DFT results

Within PET-MAD-S 1.6 (machine-learned potential), FrKI2 [R-3m] (+1.5% biaxial strain in the (0001) plane) is found to have an energy relative to the unstrained cell of 0.894 meV/atom and a mean in-plane stress, positive in tension of 0.173 GPa.

Within DFT-LDA, bismuthinite (Bi2S3) (-2.4% uniaxial strain along [001]) is found to have an energy relative to the unstrained cell of 2.707 meV/atom and a uniaxial stress, positive in tension of -1.504 GPa.

2H-SnS2 [P-3m1] (+1.6% biaxial strain in the (10-10) plane) was studied in rVV10, where its energy relative to the unstrained cell equals 2.833 meV/atom and its mean in-plane stress, positive in tension equals 1.157 GPa.

Tl2HSeBr [P21/m] (+2.4% biaxial strain in the (001) plane, other dimensions held) was studied in r2SCAN meta-GGA, where its energy relative to the unstrained cell equals 3.050 meV/atom and its mean in-plane stress, positive in tension equals 0.668 GPa.

LuAuGe [P63mc] (-2% uniaxial strain along [1-100]) was studied in PET-OMAD-S (machine-learned potential), where its energy relative to the unstrained cell equals 2.660 meV/atom and its uniaxial stress, positive in tension equals -2.233 GPa.

Within PET-OMat-S+D3(BJ) (machine-learned potential), Ba3SrNb2O9 [P-3m1] (+2.4% biaxial strain in the (0001) plane) is found to have an energy relative to the unstrained cell of 9.665 meV/atom and a mean in-plane stress, positive in tension of 4.036 GPa.

ordered Ga0.5Al0.5As [P3m1] (+1% biaxial strain in the (0001) plane) was studied in r2SCAN+D3(BJ), where its energy relative to the unstrained cell equals 2.520 meV/atom and its mean in-plane stress, positive in tension equals 1.741 GPa.

B11 TiAg (+3.6% shear strain between [100] and [001]) was studied in MACE-MPA-0 (machine-learned potential), where its energy relative to the unstrained cell equals 3.857 meV/atom and its shear stress equals 1.946 GPa.